{"formula": "Ga3P3H2", "sg": "R3m, No. 160", "case": "atomically thin sheet, thickness of 2 layers", "xc": "HSE06", "remark": "doubtful", "ionization potential [eV]": 3.16}
{"formula": "AlInPAs(11-20) slab", "sg": "R3m, No. 160", "case": "10.2 Å thick", "xc": "LDA", "ionization potential [eV]": 5.36}